Task: estimate the RPBE result for the (010) surface of CrB-type NbB.
Answer: adsorption energy of whole CO in RPBE -2.92 eV

Q: What does RPBE give for the (010) surface of orthorhombic ordered Hf$_{0.5}$Ti$_{1.5}$N (space group Amm2, No. 38)?
A: The adsorption energy of whole CO in RPBE is -2.23 eV.